Q: What does r²SCAN give for wurtzite GeSi (P63mc) (temperature: 300)?
A: The lattice thermal conductivity along c at 300 K by the Boltzmann equation in r2SCAN is 97.88 W/(m K) and the rise in the lattice thermal conductivity in r2SCAN at 300 K with one isotope of each element is 42.6 %.

Q: What does r²SCAN give for rhombohedral AlSiCN (R3m) (temperature: 300, grain: 2)?
A: The lattice thermal conductivity along c at 300 K by the Boltzmann equation in r2SCAN is 220.37 W/(m K).

Q: What does r²SCAN give for monoclinic MgWMoN4 (P2/m) (temperature: 300)?
A: The lattice thermal conductivity along c at 300 K by the Boltzmann equation in r2SCAN is 31.00 W/(m K) and the rise in the lattice thermal conductivity in r2SCAN at 300 K with one isotope of each element is 13.3 %.

Q: What does r2SCAN+rVV10 give for orthorhombic CdAsP (Pna21) (temperature: 300)?
A: The lattice thermal conductivity along c at 300 K by the Boltzmann equation in r2SCAN is 6.15 W/(m K).

Q: What does r²SCAN give for rhombohedral lutetium oxide (R-3c) (temperature: 300)?
A: The lattice thermal conductivity along c at 300 K by the Boltzmann equation in r2SCAN is 15.29 W/(m K).
In experiments on Lu2O3 (Ia-3), the thermal conductivity is 12.2 W/(m K) (undoped).

Task: estimate the r2SCAN+rVV10 result for monoclinic Si2TeSe3 (C2) (temperature: 300).
Answer: lattice thermal conductivity along c at 300 K by the Boltzmann equation in r2SCAN 6.32 W/(m K)

Task: estimate the r2SCAN+rVV10 result for monoclinic KTlIn2TeSe3 (P21) (temperature: 300).
Answer: lattice thermal conductivity along c at 300 K by the Boltzmann equation in r2SCAN 0.96 W/(m K)

Q: What does r²SCAN give for orthorhombic ZnAl2SiN4 (Pmn21) (temperature: 300, grain: 20)?
A: The lattice thermal conductivity along c at 300 K by the Boltzmann equation in r2SCAN is 70.90 W/(m K).

Q: What does r²SCAN give for tetragonal indium monoxide (I4/mmm) (temperature: 300)?
A: The lattice thermal conductivity along c at 300 K by the Boltzmann equation in r2SCAN is 20.31 W/(m K).

Task: estimate the r2SCAN+rVV10 result for tetragonal MgCd2Sb2 (P42/nmc) (temperature: 300).
Answer: lattice thermal conductivity along c at 300 K by the Boltzmann equation in r2SCAN 0.46 W/(m K)

Task: estimate the r2SCAN+rVV10 result for ZnInGeAs3 (C2221) (temperature: 300).
Answer: lattice thermal conductivity along c at 300 K by the Boltzmann equation in r2SCAN 13.31 W/(m K)

Task: estimate the r²SCAN result for triclinic CuNb3O8 (P-1) (temperature: 300).
Answer: lattice thermal conductivity along c at 300 K by the Boltzmann equation in r2SCAN 1.72 W/(m K)